Calculated properties

strontium gold germanide Sr2AuGe3 in Fmmm, orthorhombic, Cd-on-Au substitution, 1/4 substitution
functional: OFR2
remark: doubtful: it includes the strain energy of another functional's geometry
ΔE_sub: 1.13 eV

niobium selenide NbSe2 in P-6m2, hexagonal, Sr-on-Nb substitution (site 1 of 3), 1/12 substitution
functional: PET-MAD-S 1.6 (machine-learned potential)
remark: doubtful: it includes the strain energy of another functional's geometry
ΔE_sub: -0.05 eV

Ba-Pd-Zn compound Ba4PdZn3 in Pmm2, orthorhombic, Hg-on-Zn substitution (site 3 of 3), 1/12 substitution
functional: HSE06
ΔE_sub: -0.73 eV

WVS3Te in P3m1, trigonal, P-on-S substitution (site 5 of 6), 1/18 substitution
functional: rVV10
ΔE_sub: 1.04 eV